DFT results

crystal	symmetry	system	method	remark	result
Al$_{3}$Y	P6$_{3}$/mmc	Y-rich by 0.2 at.%	RPBE + transition-state theory with r2SCAN vibrations	the same calculation in r2SCAN missed its lab check on diffusion in compounds; a lower path may exist	E$_{a}$ of Al net-transport diffusivity (not tracer) at 300 °C, ∥ c 1.48 eV; base-10 logarithm of the net-transport diffusion coefficient of aluminum along [001], as distinct from its tracer value, in cm²/s at 100 °C -22.5; base-10 logarithm of the net-transport diffusion coefficient of aluminum along [001], as distinct from its tracer value, in cm²/s at 300 °C -15.8; base-10 logarithm of the net-transport diffusion coefficient of aluminum along [001], as distinct from its tracer value, in cm²/s at 400 °C -13.8
AuAl	P2$_{1}$/m	0.2 at% Au above stoichiometry, axes chosen so that β = 92°	r2SCAN + transition-state theory with r2SCAN vibrations	this method missed its lab check on diffusion in compounds; a lower path may exist	local Arrhenius slope at 300 °C, as an activation energy, of the net-transport (not tracer) diffusivity of Al in the b direction 0.93 eV; log10 of the mass-transport (non-tracer) diffusion coefficient of Al along the b axis in cm²/s at 100 °C -15.5; log10 of the mass-transport (non-tracer) diffusion coefficient of Al along the b axis in cm²/s at 300 °C -11.2; log10 of the mass-transport (non-tracer) diffusion coefficient of Al along the b axis in cm²/s at 400 °C -10.0; Arrhenius prefactor for net Al transport diffusivity (not tracer diffusivity) along b 0.001 cm²/s; activation volume for net-transport (non-tracer) diffusion of Al along the b axis 0.71 atomic volumes
Al$_{5}$Mo	R$\bar{3}$c	Al-rich by 0.2 at.%	r2SCAN + transition-state theory with r2SCAN vibrations	this method missed its lab check on diffusion in compounds; a lower path may exist	Arrhenius activation energy of the basal-plane mass-transport diffusion coefficient of Al (not the tracer coefficient) at 300 °C 1.60 eV; log10[D_Al (cm² s⁻¹)] for net mass transport, not tracer diffusion, at 100 °C, ⊥ c -23.0; log10[D_Al (cm² s⁻¹)] for net mass transport, not tracer diffusion, at 300 °C, ⊥ c -15.5; log10[D_Al (cm² s⁻¹)] for net mass transport, not tracer diffusion, at 400 °C, ⊥ c -13.4; D$_{0}$ of Al for net transport (not tracer), ⟂ c 0.04 cm²/s; V$_{a}$ of basal-plane D_Al (net-transport diffusivity, not tracer) 0.89 atomic volumes
Al$_{2}$La	Fd$\bar{3}$m	La-rich by 0.2 at.%	RPBE + transition-state theory with r2SCAN vibrations	the same calculation in r2SCAN missed its lab check on diffusion in compounds; a lower path may exist	E$_{a}$ of the net-transport (non-tracer) diffusivity of Al at 300 °C 1.50 eV; base-10 logarithm of the net-transport diffusion coefficient of aluminum, as distinct from its tracer value, in cm²/s at 100 °C -23.3; base-10 logarithm of the net-transport diffusion coefficient of aluminum, as distinct from its tracer value, in cm²/s at 300 °C -16.2; base-10 logarithm of the net-transport diffusion coefficient of aluminum, as distinct from its tracer value, in cm²/s at 400 °C -14.2
Al$_{5}$W	P6$_{3}$22	W-rich by 0.2 at.%	RPBE + transition-state theory with r2SCAN vibrations	the same calculation in r2SCAN missed its lab check on diffusion in compounds; a lower path may exist	E$_{a}$ of Al net-transport diffusivity (not tracer) at 300 °C, ∥ c 1.71 eV; base-10 logarithm of the net-transport diffusion coefficient of aluminum along [001], as distinct from its tracer value, in cm²/s at 100 °C -24.8; base-10 logarithm of the net-transport diffusion coefficient of aluminum along [001], as distinct from its tracer value, in cm²/s at 300 °C -16.7; base-10 logarithm of the net-transport diffusion coefficient of aluminum along [001], as distinct from its tracer value, in cm²/s at 400 °C -14.5
Al$_{3}$Nb	I4/mmm	0.2 at% Nb above stoichiometry, D0_22 (tI8) polymorph	PBEsol + transition-state theory with r2SCAN vibrations	the same calculation in r2SCAN missed its lab check on diffusion in compounds; leaves out a mechanism that could be faster; a lower path may exist	Arrhenius activation energy of the basal-plane mass-transport diffusion coefficient of Al (not the tracer coefficient) at 300 °C 2.44 eV; log10[D_Al (cm² s⁻¹)] for net mass transport, not tracer diffusion, at 100 °C, ⊥ c -34.8; log10[D_Al (cm² s⁻¹)] for net mass transport, not tracer diffusion, at 300 °C, ⊥ c -23.3; log10[D_Al (cm² s⁻¹)] for net mass transport, not tracer diffusion, at 400 °C, ⊥ c -20.1
AuAl$_{2}$	Fm$\bar{3}$m	stoichiometric compound	PBEsol + transition-state theory with r2SCAN vibrations	the same calculation in r2SCAN missed its lab check on diffusion in compounds; a lower path may exist	E$_{a}$ of the net-transport (non-tracer) diffusivity of Al at 300 °C 2.40 eV; base-10 logarithm of the net-transport diffusion coefficient of aluminum, as distinct from its tracer value, in cm²/s at 100 °C -33.4; base-10 logarithm of the net-transport diffusion coefficient of aluminum, as distinct from its tracer value, in cm²/s at 300 °C -22.2; base-10 logarithm of the net-transport diffusion coefficient of aluminum, as distinct from its tracer value, in cm²/s at 400 °C -19.0
Pt$_{2}$Al$_{3}$	P$\bar{3}$m1	Al-rich by 0.2 at.%	r2SCAN + transition-state theory with r2SCAN vibrations	this method missed its lab check on diffusion in compounds; a lower path may exist	E$_{a}$ of Al net-transport diffusivity (not tracer) at 300 °C, ∥ c 1.43 eV; base-10 logarithm of the net-transport diffusion coefficient of aluminum along [001], as distinct from its tracer value, in cm²/s at 100 °C -22.1; base-10 logarithm of the net-transport diffusion coefficient of aluminum along [001], as distinct from its tracer value, in cm²/s at 300 °C -15.4; base-10 logarithm of the net-transport diffusion coefficient of aluminum along [001], as distinct from its tracer value, in cm²/s at 400 °C -13.5; pre-exponential factor of the net-transport (non-tracer) diffusion coefficient of Al along the c axis 0.002 cm²/s; V$_{a}$ of D_Al parallel to the c-axis (net-transport diffusivity, not tracer) -0.55 atomic volumes